{"formula": "Ti3MnPt12", "sg": "P4/mmm", "xc": "r²SCAN", "Ti 3d projected DOS at the Fermi level (states/eV per Ti atom)": 0.23, "Mn 3d projected DOS at the Fermi level (states/eV per Mn atom)": 0.15, "Pt 5d projected DOS at the Fermi level (states/eV per Pt atom)": 0.53}